First-principles data

Pt(111)/wz-Al0.67Sc0.33N(0001)/Pt(111) heterostructure under short-circuit conditions, 8 cation planes thick, ordered alloy with zigzag chains of the rarer cation, fcc Pt strained to fit the film, abrupt single-domain model, polarized from bottom to top, with one added N atom in the layer of cation plane 6 from the bottom, one per 55 Å², neutral cell, planes counted from the interface that the polarization points away from by r2SCAN+rVV10 (remark: not checked against measurements) -> layer-projected DOS at the Fermi energy, cation layer 7 0.036 per eV per cation, layer-projected DOS at the Fermi energy, cation layer 8 0.017 per eV per cation